Calculated properties

Q: What does DFT (PBEsol) give for CuGeSiP3 (Cm) (-2.25% biaxial strain in the (100) plane, other dimensions held)?
A: The calculated band gap is 0.00 eV.

Task: estimate the EV93 result for Mg2ZrHfN4 (P2/m) (remark: doubtful).
Answer: electron effective mass 0.37 m₀

Task: estimate the HSE06 hybrid DFT result for Co3In2 (P-3m1).
Answer: calculated band gap 0.00 eV

Task: estimate the DFT (PBEsol) result for Rb2CaMgSb2 (I4mm) (remark: doubtful).
Answer: reciprocal of the direction-averaged inverse hole effective mass 1.453 m₀